DFT results

[DFT-PBEsol] Al3AsSb2 [Cm], neutral Al-on-As antisite, 30-atom cell: average outward breathing displacement of the defect's nearest neighbours = 0.064 Å, maximum atomic displacement in the host lattice = 0.125 Å
[DFT-PBEsol] CuCo [P-6m2], neutral copper vacancy, simulation box of 36 atoms: average outward breathing displacement of the defect's nearest neighbours = -0.033 Å, maximum atomic displacement in the host lattice = 0.042 Å
[DFT-PBE] YRbS2 [R-3m], neutral sulfur vacancy, simulation box of 28 atoms: average outward breathing displacement of the defect's nearest neighbours = 0.063 Å, maximum atomic displacement in the host lattice = 0.063 Å
[r2SCAN+D3(BJ)] MoTiS4 [P-6m2], neutral titanium-on-molybdenum antisite defect, simulation box of 24 atoms: average outward breathing displacement of the defect's nearest neighbours = -0.001 Å, maximum atomic displacement in the host lattice = 0.017 Å
[DFT-PBE] AlScYN3 [Pm], neutral aluminum vacancy (6-fold site), simulation box of 24 atoms: average outward breathing displacement of the defect's nearest neighbours = 0.147 Å, maximum atomic displacement in the host lattice = 0.209 Å
[DFT-PBE] Ba2ZrSnO6 [Fm-3m], neutral Zr vacancy, 40-atom cell: average outward breathing displacement of the defect's nearest neighbours = 0.103 Å, maximum atomic displacement in the host lattice = 0.156 Å
[DFT-r2SCAN] Al3Ti [Cmmm], neutral aluminum-on-titanium antisite defect, simulation box of 36 atoms: average outward breathing displacement of the defect's nearest neighbours = 0.008 Å, maximum atomic displacement in the host lattice = 0.088 Å
[DFT-PBE] Ga4AsSb3 [Amm2], neutral arsenic-on-antimony antisite defect (site 1 of 2), simulation box of 32 atoms: average outward breathing displacement of the defect's nearest neighbours = -0.126 Å, maximum atomic displacement in the host lattice = 0.130 Å